Simulation summary

Within r2SCAN+rVV10, WMo3S6Te2 (space group Pm) is found to have an a of 5.614 angstrom, a cell length b of 3.266 angstrom and a lattice parameter c of 13.15 angstrom.